{"compound": "(001) Au₂Mn surface", "space_group": "I4/mmm, No. 139", "system": "film 4.3 angstroms in thickness", "method": "r2SCAN", "work function [eV]": 4.65}
{"compound": "W3MoSe8", "space_group": "Pmm2", "method": "PBE0@PBE", "computed maximum bandgap in the neighbourhood of the Fermi energy [eV]": 1.939, "computed ε(lowest unoccupied) − ε(highest occupied) [eV]": 1.939}